Formula & Symmetry & Case & Functional & Remark & Result \\
\hline
Nb2Ta2SrO6 & #123 & neutral O vacancy (2-fold site), 33-atom supercell, referenced to the pure elements & SevenNet-0 (machine-learned potential) & - & ΔEf 5.08 eV \\
Zr3GeO8 & P-43m & - & DFT (LDA) & - & average electron effective mass 2.09 mₑ \\
Sn6Pd4La & - & thin (001)-oriented layer, roughly 10 angstroms thick, using the ordered phase's crystallographic axes & PBEsol+DMFT & - & largest paramagnetic-state d-shell local moment at long times 0.000 μ_B; maximum equal-time d-shell moment 0.684 μ_B; mass enhancement factor 1.004 \\
KNa2AsI6 & R3 & Zn substituting for As, 1 in 4 & LC-ωPBE & - & computed E_gap (HOMO-LUMO) 4.379 eV; total magnetic moment per cell 1 μ_B; maximum spin magnetic moment on a single atom 0.216 μ_B \\
Al4RhY2Ge2(100) & #139 & 6.2 Å thick layer & WC & doubtful: it includes the strain energy of another functional's geometry & surface energy per unit area 1.49 J m-2 \\
CuSiF6 & #2 & - & SevenNet-l3i5 (machine-learned potential) & - & volume per atom 11.4 Å³ per atom \\
SiO2 & #1 & substitutional Se impurity at the O site (site 8 of 8), 1 of 40 replaced & DFT (LDA) & doubtful: it includes the strain energy of another functional's geometry & substitution energy 4.74 eV \\
TaW2Mo4 & Cm & (010) surface, 4.7 Å film & HSE12s & doubtful: it includes the strain energy of another functional's geometry & surface energy per unit area 3.99 J m-2 \\